DFT results

According to LDA, cubic Li2AgIn in #216 has a density of states within about 0.2 eV of the Fermi energy of 0.319 states/eV per atom and an avg. Fermi velocity vF of 10.34 10⁵ m/s.
At the GGA-PBEsol level, rhombohedral AgTlSe2 in #160 shows a density of states within about 0.2 eV of the Fermi energy of 0.289 states/eV per atom, an avg. Fermi velocity vF of 3.344 10⁵ m/s and an energy difference ΔE with respect to the P3m1 phase of -10.76 meV per atom.
At the GGA-PBEsol level, orthorhombic Ta2VC3 in #71 shows a density of states within about 0.2 eV of the Fermi energy of 0.423 states/eV per atom.
According to rVV10, orthorhombic TiOCl in #59 has a density of states within about 0.2 eV of the Fermi energy of 0.574 states/eV per atom.
According to vdW-DF-C09, rhombohedral PbSiBi2 in #160 has a density of states within about 0.2 eV of the Fermi energy of 0.497 states/eV per atom and an avg. Fermi velocity vF of 7.696 10⁵ m/s.
According to PW91, ε-Ag3Sn in #59 ((010)-plane biaxial strain: +2.4%) has a density of states within about 0.2 eV of the Fermi energy of 0.289 states/eV per atom.
According to GGA-PBEsol, rhombohedral ScNbCS in #160 (-2.4% uniaxial deformation along [0001], cell otherwise fixed) has a density of states within about 0.2 eV of the Fermi energy of 0.299 states/eV per atom, an avg. Fermi velocity vF of 3.527 10⁵ m/s, an elastic strain energy of 8.093 meV per atom and a σ (uniaxial, tension positive) of -7.120 GPa.
According to GGA-PBEsol, KMnH3 in Pm-3m (remark: doubtful) has a density of states within about 0.2 eV of the Fermi energy of 0.433 states/eV per atom and a spin polarisation near the Fermi level of -67.56 %.
According to PW91, an atomically thin sheet of TaTe2 has a density of states within about 0.2 eV of the Fermi energy of 0.955 states/eV per atom.
According to r²SCAN, trigonal SnSi2CGe2 in #156 has a density of states within about 0.2 eV of the Fermi energy of 0.260 states/eV per atom.
According to LDA, β-MoGe2 ((001)-plane biaxial strain: +0.5%) has a density of states within about 0.2 eV of the Fermi energy of 0.245 states/eV per atom and an avg. Fermi velocity vF of 3.961 10⁵ m/s.
According to LAK, full-Heusler MnCo2Si (in the MnCo2Ge lattice) has a density of states within about 0.2 eV of the Fermi energy of 0.304 states/eV per atom, an avg. Fermi velocity vF of 5.608 10⁵ m/s, a spin polarisation near the Fermi level of 71.55 % and a largest local magnetic moment (spin contribution) of 3.270 μ_B. In the lab, unstrained MnCo2Si (Heusler, Fm-3m) shows an ordered moment of 3.57 μB (for Mn).
According to rev-vdW-DF2, a sheet of MgC12 (on the lattice of CdC12) has a density of states within about 0.2 eV of the Fermi energy of 0.066 states/eV per atom.
At the GGA-PBEsol level, trigonal ordered In0.5Ga0.25Al0.25Sb in #156 (remark: doubtful) shows a density of states within about 0.2 eV of the Fermi energy of 0.024 states/eV per atom.
At the LDA level, an atomically thin sheet of ordered NbW0.5Mo0.5S3Se (in-plane strain: +0.75%, biaxial) shows a density of states within about 0.2 eV of the Fermi energy of 0.507 states/eV per atom.
According to optB88-vdW, ScTaB4 in Pmmm (on the lattice of ScVB4) has a density of states within about 0.2 eV of the Fermi energy of 0.108 states/eV per atom.
According to LDA, monoclinic IrNi3Ge2Si2 in #6 has a density of states within about 0.2 eV of the Fermi energy of 0.278 states/eV per atom.
According to optB88-vdW, bcc Nb has a density of states within about 0.2 eV of the Fermi energy of 1.559 states/eV per atom, an avg. Fermi velocity vF of 5.511 10⁵ m/s, a G_VRH of 16.77 GPa, a VRH-averaged elastic modulus E of 48.72 GPa, a C11 of 242.1 GPa and a C12 of 137.7 GPa. In experiments on Nb (Im-3m), the shear modulus is 37.5 GPa (bcc), the Young's modulus is 104.9 GPa (bcc, polycrystal, 298 K), the C11 is 246.5 GPa (bcc, single crystal, 300 K) and the C12 is 133 GPa (bcc).
According to revPBE, NbTa2 in P-3m1 has a density of states within about 0.2 eV of the Fermi energy of 1.306 states/eV per atom and an avg. Fermi velocity vF of 4.732 10⁵ m/s.
At the GGA-PBEsol level, orthorhombic Ni3Pd3Sn2 in #25 shows a density of states within about 0.2 eV of the Fermi energy of 0.552 states/eV per atom.
At the r²SCAN level, hexagonal ordered Si0.5Ge0.5 in #194 shows a density of states within about 0.2 eV of the Fermi energy of 0.322 states/eV per atom, an avg. Fermi velocity vF of 12.19 10⁵ m/s and an energy difference ΔE with respect to the wurtzite phase of 436.4 meV per atom.
According to GGA-PBEsol, orthorhombic RbNb2O5 in #65 ((001)-plane biaxial strain: -0.75%) has a density of states within about 0.2 eV of the Fermi energy of 0.199 states/eV per atom, an elastic strain energy of 2.213 meV per atom and an average in-plane stress (σxx + σyy)/2 (tensile > 0) of -3.517 GPa.
According to PW91, Eu2SeTe in P4/mmm (remark: doubtful) has a density of states within about 0.2 eV of the Fermi energy of 0.618 states/eV per atom and a spin polarisation near the Fermi level of 82.10 %.
According to GGA-PBEsol, LaMnAg2 in P4/mmm has a density of states within about 0.2 eV of the Fermi energy of 0.730 states/eV per atom, an avg. Fermi velocity vF of 4.095 10⁵ m/s, a spin polarisation near the Fermi level of -19.71 % and a largest local magnetic moment (spin contribution) of 3.891 μ_B.